First-principles data

r²SCAN+rVV10 gives Cu2Zn3S4 (Cm) a density ρ of 4.56 g cm⁻³, a decomposition energy ΔEd (compound minus competing phases) of 24 meV/atom, a crystal binding energy relative to isolated atoms of 3.55 eV per atom and a D(EF) of 0.01 per eV per atom.